With RPBE, we obtain for a single Zr adatom on Ir(100) (remark: the same calculation in r2SCAN+rVV10 missed its lab check on barriers) a hopping diffusion barrier in the easiest direction of 1.000 eV and a barrier for exchange with a surface atom of 1.474 eV.

With BEEF-vdW on rescaled rev-vdW-DF2 geometries, we obtain for the Si-terminated hexagonal MoSi2(10-11) surface with one Si atom of its top plane replaced by Sb (remark: the same calculation in rev-vdW-DF2 missed its lab check on pure metals) a substitution energy (Sb taken from gaseous SbH3 minus 3/2 H2, Si returned to solid Si) of -2.04 eV and a segregation energy (from the like site 4.5 Å deep, negative if this site is favored) of -2.92 eV.

Calculations on the reaction Sb (adatom) + P (top layer) → Sb (top layer) + P (adatom) (an adatom's exchange into the top layer) on unpassivated clean InP(110) surface (1.47 nm² cell) with transition-state theory on RPBE//r²SCAN+rVV10 (remark: not checked against measurements) yield a log10 of the rate constant of crossing the barrier in s⁻¹ (400 °C) of 5.9, a log10 of the rate constant of crossing the barrier in s⁻¹ (550 °C) of 7.2 and a log10 of the rate constant of crossing the barrier in s⁻¹ (700 °C) of 8.1.

With RPBE//r²SCAN+rVV10, we obtain for the ligand transfer O* + SOF2 → O-SOF* + F*, which hands F to a top Hf atom (originally bonded to 6 O) on bare monoclinic HfO2(-111) (1.31 nm² cell) (remark: not checked against measurements) an activation barrier (from the adsorbed state) of 0.04 eV, a transition-state energy (relative to the separated reactants) of 0.18 eV, a reverse barrier of 1.39 eV and an overall barrier (largest rise from any state to a later one) of 0.18 eV.

Calculations on the band of the antisymmetric C-H stretch of CH3 bonded to Si (2 modes per cell) at the reacting site after the step SiH3CH3(g) → SiH2CH3* + H* (at the two atoms of one dimer (bare Si and bare Si)) on clean Si0.5Ge0.5(001)(2×1) (2.5 nm² cell) with DFT-PBEsol (remark: not checked against measurements; the product may have lower forms) yield an infrared intensity (per cell, field normal to the surface) of 1.2 km/mol.

With r²SCAN+rVV10 on rev-vdW-DF2 geometries, we obtain for an ordered monolayer of the phosphonic acid C6H7O3P (R-PO(OH)2 → RPO3H* + H*, R = phenyl, H* on a surface anion) on α-Al2O3 (surface orientation (1-102), no adsorbates) (remark: not checked against measurements; a small difference, which magnifies errors; at one density or more, protons moved, so the layer isn't quite the equation's product) a reaction energy per added molecule (on going from 2.74 to 4.11 per nm², negative if favourable) of -4.8 eV.

With r²SCAN+rVV10, we obtain for the reaction O-Sn(iPr)(NMe2)2* + NH3 → O-Sn(iPr)(NH2)(NMe2)* + HNMe2 (co-reactant's ligand exchange; following O-H* + Sn(iPr)(NMe2)3 → O-Sn(iPr)(NMe2)2* + HNMe2; the grafted Sn is bonded to one O of the surface) on hydroxylated α-cristobalite SiO2(101) (single silanols, 4.9 OH/nm²) (1.63 nm² cell) a change in the cell's outward dipole (after the step, with any gaseous product gone, from the surface before the step) of -0.25 e Å.

Calculations on an O vacancy with added 2 H near the interface of amorphous ZrO2 on amorphous SiO2 (0.3 Å into the amorphous ZrO2 from interface 1) with HISS (remark: one site in one model; the same calculation in HSE06 missed its lab check) yield a transition level above valence band of amorphous ZrO2 (+2/0) of 3.67 eV.